At the r2SCAN+rVV10 level, La₄Sr₂Sb₃N₂ (I4/mmm) shows a wavelength (dip in reflectance) of 720 nm and a reflectance (dip in reflectance) of 30 %.
According to r2SCAN meta-GGA, intermetallic WNi₂Ru (P4/mmm) has a wavelength (dip in reflectance) of 420 nm and a reflectance (dip in reflectance) of 60 %.
At the r2SCAN meta-GGA level, intermetallic Mo₂Pt (C2/m) shows a wavelength (dip in reflectance) of 410 nm and a reflectance (dip in reflectance) of 59 %.
According to r2SCAN meta-GGA, RuAgSn4 (I4/mcm) has a wavelength (dip in reflectance) of 690 nm and a reflectance (dip in reflectance) of 52 %.
According to r2SCAN meta-GGA, CoLaGeSi₂ (I4mm) has a wavelength (dip in reflectance) of 390 nm and a reflectance (dip in reflectance) of 47 %.
According to r2SCAN meta-GGA, ScNbZn17 (R3m) has a wavelength (dip in reflectance) of 540 nm and a reflectance (dip in reflectance) of 55 %.
According to r2SCAN meta-GGA, intermetallic Mg₃HfZr₃ (P6₃/m) has a wavelength (dip in reflectance) of 650 nm and a reflectance (dip in reflectance) of 54 %.
At the r2SCAN meta-GGA level, HfZrFe2 (P4/mmm) shows a wavelength (dip in reflectance) of 450 nm and a reflectance (dip in reflectance) of 50 %.
At the r2SCAN meta-GGA level, ordered Hf₀.₅Zr₀.₅Fe₂ (F4̄3m) shows a wavelength (dip in reflectance) of 390 nm and a reflectance (dip in reflectance) of 48 %.
At the r2SCAN meta-GGA level, YNiIr2Al4 (R-3m) shows a wavelength (dip in reflectance) of 410 nm and a reflectance (dip in reflectance) of 38 %.
According to r2SCAN meta-GGA, PdGe₂ (palladium germanide) (Pnnm) has a wavelength (dip in reflectance) of 660 nm and a reflectance (dip in reflectance) of 49 %.
At the r2SCAN+rVV10 level, intermetallic BaLaIr (P3̄m1) shows a wavelength (dip in reflectance) of 620 nm and a reflectance (dip in reflectance) of 21 %.